Simulation summary

When YNi4Zn2 (I4/mmm) is calculated with r2SCAN meta-GGA, the atomic volume is 13.5 Å³ per atom. When CsHf4Nb4Si8Sb4Te4 (Cmmm) is calculated with r2SCAN+rVV10, the calculated bandgap is 0.00 eV. We ran r2SCAN meta-GGA on La2Y68Th3Mo11O144 (P1) and found that its E_f is -3.58 eV per atom. We ran r2SCAN meta-GGA on Ta21O25 (Cmmm) and found that its calculated bandgap is 0.00 eV. We ran r2SCAN+rVV10 on ordered GaTe0.5Se0.5 (P6_3mc) and found that its E_f is -0.51 eV per atom. We ran r2SCAN meta-GGA on Ti2V3Ru2Cd3 (P4/mmm) and found that its shear modulus of elasticity is 47 GPa and its modulus of elasticity in tension is 125 GPa. We ran r2SCAN meta-GGA on the (10-17) facet of TlBa4InTa2O12 (R-3) and found that its ionization potential (IP) is 4.91 eV. When Mg2Cu (Fddd) is calculated with r2SCAN meta-GGA, the compression modulus is 62 GPa. When the (221) facet of Fe3Pd5 (Cmmm) is calculated with r2SCAN meta-GGA, the vacuum work function is 4.72 eV. We ran HSE06 hybrid DFT on Bi2MgTiO6 (bismuth magnesium titanate) (R3) and found that its calculated lowest direct bandgap is 4.07 eV and its calculated E_g^SOC is 3.66 eV. When Rh3InAl2 (P4/mmm) is calculated with r2SCAN meta-GGA, the atomic volume is 14.3 Å³ per atom. When Ba2YInO3 (P4/nmm) is calculated with r2SCAN meta-GGA, the surface energy γ of the lowest-energy face in its most stable termination is 0.42 J m-2. When V2Re (I4/mmm) is calculated with BEEF-vdW, the ρ_calc is 11.57 g cm⁻³, the energy relative to competing phases is -10 meV/atom and the density of states at the Fermi energy is 0.46 per eV per atom. We ran r2SCAN+D4 on (As4S6)(S8)3 (P1) and found that its atomic volume is 27.7 Å³ per atom. We ran HSE06 hybrid DFT on TlCa4Ti2Ta3O16 (P21/c) and found that its calculated lowest direct bandgap is 3.73 eV. When ordered Mg0.25Hg0.75S (P-43m) is calculated with r2SCAN meta-GGA, the r2SCAN electronic dielectric constant is 7.18.